Simulation summary

CH2CHN(CH2)CH2 adsorbed on Al-terminated Ni2Al3(10-11); RPBE//rev-vdW-DF2 (remark: the same calculation in rev-vdW-DF2 missed its lab check); reaction energy to form it from the gases CH<sub>4</sub>, NH<sub>3</sub> and H<sub>2</sub>: 4.53 eV
H-terminated Ge(111) (one H per surface Ge atom), etch step (*Ge)SiH2Cl + HF(g) → *GeH + SiH2ClF(g) (HF breaking the last Si-Ge back bond), 1.25 nm² surface cell; transition-state theory on HSE06-D3(BJ)//r²SCAN+rVV10 with a CCSD(T) cluster correction (remark: r2SCAN+rVV10 missed its lab check on barriers); log₁₀ of the barrier-crossing rate (s⁻¹ per free site) from the gas phase at 25 °C and 1 Torr: -23.7; log₁₀ of the barrier-crossing rate (s⁻¹ per free site) from the gas phase at 250 °C and 1 Torr: -12.4; log₁₀ of the barrier-crossing rate (s⁻¹ per free site) from the gas phase at 600 °C and 1 Torr: -6.3; log10 of the rate constant in s⁻¹ for reaction from the adsorbed state at 25 °C: -17.1